{"compound": "AlGa3SnSb2Te", "space_group": "Cm, monoclinic", "method": "PBEsol0+SOC", "energy of mixing from Ga4SnSb2Te and Al4SnSb2Te in the I-42m structure [meV/atom]": 1.336}
{"compound": "Al2Ga2SnSb2Te", "space_group": "C2, monoclinic", "method": "DFT-HSE06", "energy of mixing from Ga4SnSb2Te and Al4SnSb2Te in the I-42m structure [meV/atom]": 0.721}